Calculated properties

hexagonal lithium iodate by optB88-vdW → calculated smallest direct gap 2.755 eV